Computed values

rhombohedral Y2Sc3N5 (space group R-3m), (10-10)-plane biaxial strain: -1.5% by PBEsol → average volume per atom 12.1 Å³/atom
monoclinic ordered YSc0.5In0.5N2 (space group C2/m), (100)-plane biaxial strain: -1% by PW91 → calculated lowest direct band-gap energy E_dir 1.421 eV
alpha-MoO3 (space group Pnma) by r²SCAN+rVV10 (remark: doubtful: it includes the strain energy of another functional's geometry) → formation energy per atom -2.11 eV per atom; vs experimental value: formation enthalpy = -745 kJ/mol (orthorhombic, 298 K)
Cd5ZnS6 (space group P3m1), -1% biaxial strain in the (0001) plane by PBE → E_strained − E_unstrained 1.399 meV per atom, avg. in-plane stress (+ = tension) -0.925 GPa
hexagonal ordered InSe0.5S0.5 (space group P-6m2), P-6m2-type order, 33% pairs of dissimilar atoms by PBE+D3(BJ) → cell parameter a 3.957 Å, c lattice constant 16.48 Å, crystal density 5.064 g/cm^3, average nearest-neighbor distance 2.597 Å
trigonal ordered In0.5Al0.5N (space group P3m1) by GW (G0W0 from PBE) → calculated lowest direct band-gap energy E_dir 1.508 eV; vs experimental value: In0.5Al0.5N (alloy, wurtzite, P63mc): optical gap = 2.56 eV (film, sputtered on sapphire, degenerate n-type 10^20-10^21 cm-3, Burstein-Moss shifted)
orthorhombic Cu4Ag2GaSn (space group Amm2) by PBEsol → average volume per atom 14.5 Å³/atom
PbCdSSe (space group P4/mmm) by PBEsol → cell parameter a 4.052 Å, c lattice constant 5.830 Å, crystal density 7.471 g/cm^3, average nearest-neighbor distance 2.865 Å
WV3Se7Te (space group P3m1) by r²SCAN+rVV10 → net spin moment 0.24 μB/atom
orthorhombic ScB6N7 (space group Fmm2) by PET-OMat-S+D3(BJ) (machine-learned potential) → average volume per atom 9.2 Å³/atom
WB4 (space group Immm), +1.5% biaxial strain in the (001) plane by rev-vdW-DF2 → D(E) averaged from about 0.2 eV below to about 0.2 eV above EF 0.086 states/eV per atom
rhombohedral Li2SbNbO6 (space group R-3), -0.75% [0001] uniaxial strain by PBE → average volume per atom 11.0 Å³/atom